DFT results

ZnPdP4 (space group Pc, #7), [001] axis strained uniaxially by -3% by GGA-PBEsol (remark: doubtful: the gap is so narrow that the bands may be inverted) -> hole mass (harmonic mean over directions) 0.517 m_e
GaBP2 (space group R3m, #160) by GGA-PBEsol -> hole mass (harmonic mean over directions) 0.257 m_e
ZrSi3O8 (space group Fmm2, #42), (100) in-plane biaxial strain of +3%, no out-of-plane cell relaxation by GGA-PBEsol (remark: doubtful) -> hole mass (harmonic mean over directions) 1.909 m_e
Ge8SSe7 (space group Cm), -2.25% uniaxial strain along [010] by DFT-LDA (remark: doubtful) -> hole mass (harmonic mean over directions) 0.413 m_e